First-principles data

Compound	Symmetry	System	Theory	Remark	Isotropic component of the aluminum-27 hyperfine interaction [MHz]	Axial part b of the aluminum-27 hyperfine interaction (A∥ = A$_{iso}$ + 2b) [MHz]
alpha-Al$_{2}$O$_{3}$	R$\bar{3}$c	nearest-neighbor Zr$_{\mathrm{Al}}$–Zn$_{\mathrm{Al}}$ pair, charge -1, spin 1/2, about C1 symmetry, nucleus: Al with 6 O at 1.78 to 2.01 Å, 3.64 Å from the atom with the most spin	DFT-HSE06	the isotropic part lacks core polarization	25.3	1.21
2H-AlN	-	nearest-neighbor Zr$_{\mathrm{Al}}$–S$_{\mathrm{N}}$ pair, charge +1, spin 1/2, about Cs symmetry, nucleus: Al with 4 N at 1.86 to 1.96 Å, 2.84 Å from the atom with the most spin	DFT-HSE06	the isotropic part lacks core polarization	18.2	0.43